{"formula": "Ca4MgNi3H12", "sg": "Im-3m", "xc": "r2SCAN, for the best-conducting or the mean polarisation", "energy of the lowest-lying plasmon mode for the most conducting or the mean polarization [eV]": 1.22}
{"formula": "Sr₃LaTiNb₃O₁₂", "sg": "R-3m, No. 166", "xc": "r2SCAN, for the best-conducting or the mean polarisation", "energy of the lowest-lying plasmon mode for the most conducting or the mean polarization [eV]": 2.23}
{"formula": "Li₃Y₁₃O₁₀N₆", "sg": "R3m, No. 160", "xc": "r2SCAN, for the best-conducting or the mean polarisation", "energy of the lowest-lying plasmon mode for the most conducting or the mean polarization [eV]": 1.95}
{"formula": "Sc₇Ti₂TaN₁₀ (scandium titanium tantalum nitride)", "sg": "P2/m, No. 10", "xc": "r2SCAN, for the best-conducting or the mean polarisation", "energy of the lowest-lying plasmon mode for the most conducting or the mean polarization [eV]": 1.95}
{"formula": "KTaO₂F", "sg": "P3₁21, No. 152", "xc": "r2SCAN, for the best-conducting or the mean polarisation", "energy of the lowest-lying plasmon mode for the most conducting or the mean polarization [eV]": 2.51}
{"formula": "Cu-Al-Sn compound Cu₉Al₃Sn", "sg": "P-43m, No. 215", "xc": "r2SCAN, for the best-conducting or the mean polarisation", "energy of the lowest-lying plasmon mode for the most conducting or the mean polarization [eV]": 15.27}
{"formula": "Ba3FeMoTcO9", "sg": "P4mm", "case": "wavelength: 555, thickness: 200", "xc": "r2SCAN, for the best-conducting or the mean polarisation", "energy of the lowest-lying plasmon mode for the most conducting or the mean polarization [eV]": 0.85}
{"formula": "Cu₄SiPS₄", "sg": "I-4, No. 82", "xc": "r2SCAN, for the best-conducting or the mean polarisation", "remark": "above a zero of ε1 at 1.11 eV that is too damped to count", "energy of the lowest-lying plasmon mode for the most conducting or the mean polarization [eV]": 18.94}
{"formula": "Dy-Ni-In compound DyNi₄In", "sg": "F-43m, No. 216", "xc": "r2SCAN, for the best-conducting or the mean polarisation", "remark": "above a zero of ε1 at 0.29 eV that is too damped to count", "energy of the lowest-lying plasmon mode for the most conducting or the mean polarization [eV]": 14.22}
{"formula": "Tm₃S₄ (thulium sulfide)", "sg": "C2/m, No. 12", "xc": "r2SCAN+rVV10, for the best-conducting or the mean polarisation", "energy of the lowest-lying plasmon mode for the most conducting or the mean polarization [eV]": 1.73}
{"formula": "Y₅SnS₄ (yttrium tin sulfide)", "sg": "I4/m, No. 87", "xc": "r2SCAN+rVV10, for the best-conducting or the mean polarisation", "remark": "above a zero of ε1 at 1.65 eV that is too damped to count", "energy of the lowest-lying plasmon mode for the most conducting or the mean polarization [eV]": 16.84}
{"formula": "CsNdCuTe₃ (cesium neodymium copper telluride)", "sg": "P2₁/m, No. 11", "xc": "r2SCAN, for the best-conducting or the mean polarisation", "remark": "above a zero of ε1 at 1.21 eV that is too damped to count", "energy of the lowest-lying plasmon mode for the most conducting or the mean polarization [eV]": 11.28}